We ran LDA on Nb₂Mo₃ [C2/m] and found that its density of states within about 0.2 eV of the Fermi energy is 0.555 states/eV per atom. When L12 Pd₃Au [Pm-3m] is calculated with PBEsol, the density of states within about 0.2 eV of the Fermi energy is 1.311 states/eV per atom. When the (110) surface of CoRu [P4/mmm] (10.8 Å film) is calculated with LDA, the density of states within about 0.2 eV of the Fermi energy is 1.661 states/eV per atom and the largest atomic spin magnetic moment is 0.391 μ_B. We ran PBE on the perovskite YTiO₃ (100) surface (11.4 Å thick) and found that its density of states within about 0.2 eV of the Fermi energy is 0.274 states/eV per atom, its degree of spin polarisation around EF is 92.72 % and its largest atomic spin magnetic moment is 0.577 μ_B. We ran PBEsol on a slab cut parallel to the (110) plane of InN (thickness t ≈ 8 Å) and found that its density of states within about 0.2 eV of the Fermi energy is 0.245 states/eV per atom. When YNi₂B₂C [I4/mmm] is calculated with rev-vdW-DF2, the density of states within about 0.2 eV of the Fermi energy is 0.474 states/eV per atom. When the (10-11) surface of LaCu2 [P6/mmm] (5.3 Å film) is calculated with AM05, the density of states within about 0.2 eV of the Fermi energy is 0.785 states/eV per atom. We ran revPBE on the Ni₂Ge (11-20) surface [P6₃/mmc] (7.9 Å thick) and found that its density of states within about 0.2 eV of the Fermi energy is 0.768 states/eV per atom.